With r2SCAN+rVV10, we obtain for a random alloy of Pb0.743Sn0.257Te (Fm-3m) a mean nearest neighbour distances (Pb–Te) of 3.24 Å and a mean nearest neighbour distances (Sn–Te) of 3.19 Å.
With r²SCAN, we obtain for a disordered solid solution of Au1−xRhx (x = 0.508) (#225) a mean nearest neighbour distances (Au–Au) of 2.83 Å, a mean nearest neighbour distances (Au–Rh) of 2.82 Å and a mean nearest neighbour distances (Rh–Rh) of 2.74 Å.